DFT results

anatase TiO2 (I41/amd), Y on Ti's site next to Y on Ti's site, charge -1, spin 1/2, about C1 symmetry by r2SCAN on HSE06 geometries => total oxygen spin population 1.05 electrons, total titanium spin population -0.05 electrons, total yttrium spin population 0.00 electrons
m-ZrO<sub>2</sub>, Ta<sub>Zr</sub>, 0 charge state, S = 1/2, symmetry close to C1 by PBEsol on HSE06 geometries => total oxygen spin population 0.28 electrons, total tantalum spin population 0.48 electrons, total zirconium spin population 0.24 electrons
tetragonal SrTiO<sub>3</sub>, Ru<sub>Ti</sub>, +1 charge state, S = 3/2, symmetry close to C1 by r2SCAN on HSE06 geometries (remark: some of the distortion may be the host's own) => total oxygen spin population 1.03 electrons, total ruthenium spin population 1.91 electrons, total strontium spin population 0.02 electrons, total titanium spin population 0.04 electrons